When GaAl$_2$B$_2$N$_5$ (R3m, No. 160) (-0.75% (0001) biaxial strain) is calculated with r2SCAN, the E(ε) − E(0) is 1.921 meV atom⁻¹ and the average of the two in-plane principal stresses (tension taken as positive) is -4.247 GPa.
We ran r2SCAN+rVV10 on MoO3-II (P21/m) (+1.5% biaxial strain in the (001) plane) and found that its E(ε) − E(0) is 3.704 meV atom⁻¹ and its average of the two in-plane principal stresses (tension taken as positive) is 3.134 GPa.
We ran PET-MAD-S 1.6 (machine-learned potential) on molybdenum monophosphide (MoP) (P-6m2, No. 187) (+2.4% axial strain along [1-100] at fixed cross-section) and found that its E(ε) − E(0) is 8.688 meV atom⁻¹ and its uniaxial stress (tension positive) is 7.864 GPa.
We ran HSE06 on Ga$_2$AlPSb$_2$ (P3m1, No. 156) (-2% (10-10) biaxial strain) and found that its E(ε) − E(0) is 8.882 meV atom⁻¹ and its average of the two in-plane principal stresses (tension taken as positive) is -2.782 GPa.
When ScAg3As2O8 (C2/m) (+2% uniaxial strain along [010]) is calculated with r2SCAN+D3(BJ)-ATM+SOC, the E(ε) − E(0) is 2.019 meV atom⁻¹ and the uniaxial stress (tension positive) is 2.444 GPa.
When BaPdO3 (P63mc) (+1.2% uniaxial strain along [11-20]) is calculated with PET-OMat-S (machine-learned potential), the E(ε) − E(0) is 0.637 meV atom⁻¹ and the uniaxial stress (tension positive) is 1.057 GPa.
We ran PET-OMAD-S (machine-learned potential) on zinc blende magnesium selenide (+1.2% (001) biaxial strain) and found that its E(ε) − E(0) is 0.610 meV atom⁻¹ and its average of the two in-plane principal stresses (tension taken as positive) is 0.305 GPa.
We ran r2SCAN on HgBeZn2S2Se2 (P2, No. 3) (applied [001]–[010] shear of +3%) and found that its E(ε) − E(0) is 2.280 meV atom⁻¹ and its shear stress is 1.157 GPa.
We ran PBEsol on RbLiBr2 (Immm) (-1.5% uniaxial strain along [100]) and found that its E(ε) − E(0) is 0.499 meV atom⁻¹ and its uniaxial stress (tension positive) is -0.350 GPa.
We ran PET-MAD-S 1.6 (machine-learned potential) on Ge$_4$Sn$_2$S$_4$TeSe (Cm, No. 8) (-1% (001) biaxial strain) (remark: doubtful: it relaxed to a cell whose proportions differ from the given one's by over 8%) and found that its E(ε) − E(0) is 0.852 meV atom⁻¹ and its average of the two in-plane principal stresses (tension taken as positive) is -0.573 GPa.
When wurtzite cadmium(II) selenide (P6$_3$mc, No. 186) (-2.25% axial strain along [11-20] at fixed cross-section) is calculated with PBEsol, the E(ε) − E(0) is 3.565 meV atom⁻¹ and the uniaxial stress (tension positive) is -1.682 GPa.
We ran LDA on Li$_2$LaAlO$_4$ (I-42m, No. 121) (+1.6% (110) biaxial strain) and found that its E(ε) − E(0) is 2.971 meV atom⁻¹ and its average of the two in-plane principal stresses (tension taken as positive) is 2.862 GPa.
We ran vdW-DF-cx on Mg4ZnS3Se2 (R3m) (+1% biaxial strain in the (0001) plane) and found that its E(ε) − E(0) is 1.579 meV atom⁻¹ and its average of the two in-plane principal stresses (tension taken as positive) is 1.038 GPa.
We ran r2SCAN on tetragonal PbTiO3 (P4mm) (+4.5% shear strain between [110] and [001]) and found that its E(ε) − E(0) is 4.384 meV atom⁻¹ and its shear stress is 2.389 GPa.
When CaScCu2Pb2 (P-3m1) (+1% biaxial strain in the (0001) plane) is calculated with HSE06 (remark: doubtful), the E(ε) − E(0) is 1.991 meV atom⁻¹.
We ran LDA on GeSiO4 (Cmmm) (+1.5% shear strain between [001] and [100]) and found that its E(ε) − E(0) is 1.315 meV atom⁻¹ and its shear stress is 3.360 GPa.
We ran EAM (force field) on TiWCu (P4/nmm, No. 129) (+1.2% (110) biaxial strain) and found that its E(ε) − E(0) is 3.712 meV atom⁻¹ and its average of the two in-plane principal stresses (tension taken as positive) is 3.083 GPa.
We ran r2SCAN on LiNbO3-type lithium metatantalate (+3% [0001] uniaxial strain) and found that its E(ε) − E(0) is 6.872 meV atom⁻¹ and its uniaxial stress (tension positive) is 7.040 GPa.
When Ti$_3$MoIr$_2$ (Cmmm, No. 65) (+0.5% (001) biaxial strain) is calculated with MACE-MPA-0 (machine-learned potential), the E(ε) − E(0) is 0.700 meV atom⁻¹ and the average of the two in-plane principal stresses (tension taken as positive) is 1.483 GPa.
When indium monoantimonide-IV (Cmcm, No. 63) (+2.4% [001] uniaxial strain) is calculated with PBEsol (remark: doubtful), the E(ε) − E(0) is 3.124 meV atom⁻¹.
We ran PBEsol on chalcostibite copper antimony disulphide ((001)-plane biaxial strain: -2.4%, cell clamped out of plane) and found that its E(ε) − E(0) is 11.22 meV atom⁻¹ and its average of the two in-plane principal stresses (tension taken as positive) is -3.981 GPa.
We ran PBEsol on CuInSSe (I2$_1$2$_1$2$_1$, No. 24) (-2.25% [001] uniaxial strain) and found that its E(ε) − E(0) is 1.445 meV atom⁻¹ and its uniaxial stress (tension positive) is -0.902 GPa.
When HgGa4P4Se (R3m) (+1.5% biaxial strain in the (0001) plane) is calculated with MS0 (remark: doubtful: the differences between the cells may be largely numerical noise or rounding), the E(ε) − E(0) is 7.085 meV atom⁻¹.
When Al3PSb2 (I-4m2) (-3% biaxial strain in the (001) plane) is calculated with PBEsol, the E(ε) − E(0) is 14.49 meV atom⁻¹ and the average of the two in-plane principal stresses (tension taken as positive) is -3.079 GPa.
We ran PBEsol on NbW$_2$Mo$_9$ (Immm, No. 71) (+1.5% (010) biaxial strain) (remark: doubtful) and found that its E(ε) − E(0) is 9.643 meV atom⁻¹.
When Mg2Zn2SeTe3 (P-4m2) (+1.5% shear strain between [100] and [001]) is calculated with OFR2, the E(ε) − E(0) is 0.392 meV atom⁻¹ and the shear stress is 0.312 GPa.
When SnGeO4 (Cmmm) (-1.5% biaxial strain in the (001) plane) is calculated with AM05, the E(ε) − E(0) is 4.578 meV atom⁻¹ and the average of the two in-plane principal stresses (tension taken as positive) is -4.547 GPa.
We ran PET-MAD-S 1.6 (machine-learned potential) on ordered Ta$_{0.5}$Nb$_{0.5}$Mo$_3$ (P4/mmm, No. 123) (+2% (100) biaxial strain) and found that its E(ε) − E(0) is 11.64 meV atom⁻¹ and its average of the two in-plane principal stresses (tension taken as positive) is 5.530 GPa.
When CsRb$_2$NbSe$_3$Te (Cm, No. 8) (+3% axial strain along [010] at fixed cross-section) is calculated with PBEsol, the E(ε) − E(0) is 2.207 meV atom⁻¹ and the uniaxial stress (tension positive) is 0.591 GPa.
When β-tellurium(VI) oxide (-1.6% (10-10) biaxial strain) is calculated with PBEsol, the E(ε) − E(0) is 5.090 meV atom⁻¹ and the average of the two in-plane principal stresses (tension taken as positive) is -4.412 GPa.
We ran r2SCAN on RbKCaSnO4 (P2/m) (-1.5% biaxial strain in the (001) plane) and found that its E(ε) − E(0) is 4.664 meV atom⁻¹ and its average of the two in-plane principal stresses (tension taken as positive) is -3.331 GPa.
When MgCdSeS (Pmm2) (-1.5% biaxial strain in the (001) plane) is calculated with PBEsol, the E(ε) − E(0) is 4.291 meV atom⁻¹ and the average of the two in-plane principal stresses (tension taken as positive) is -2.197 GPa.